Calculations on Al2OsRu2Ti in P4/mmm with r2SCAN yield a ΔE_f of -0.75 eV atom⁻¹.

Calculations on CoMoB in Pnma with r2SCAN yield a ΔE_f of -0.38 eV atom⁻¹.

With r2SCAN+rVV10, we obtain for GdNaRb2H6 in Fm-3m a ΔE_f of -0.34 eV atom⁻¹.

Calculations on CuY15Ba32O48F16 in Cm with r2SCAN yield a ΔE_f of -3.41 eV atom⁻¹.

Calculations on W2BiO6 in C2/c with r2SCAN yield a ΔE_f of -1.95 eV atom⁻¹.

With r2SCAN, we obtain for Al2Fe3O2N in P-3m1 a ΔE_f of -1.43 eV atom⁻¹.

With r2SCAN, we obtain for Th3Sc2N6 in R-3c a ΔE_f of -1.88 eV atom⁻¹.

With r2SCAN, we obtain for Au2Ir2RhZr in C2/m a ΔE_f of -0.45 eV atom⁻¹.